DFT results

formula	symmetry	method	remark	result
CdMg₂S₂Te	Cm, No. 8	BEEF-vdW	-	average DOS within approximately ±0.4 eV of the Fermi level 0.095 states/eV per atom
Ga₅Sr	P6/mmm, No. 191	r²SCAN+SOC	doubtful: it includes the strain energy of another functional's geometry	formation energy from the elements -0.26 eV per atom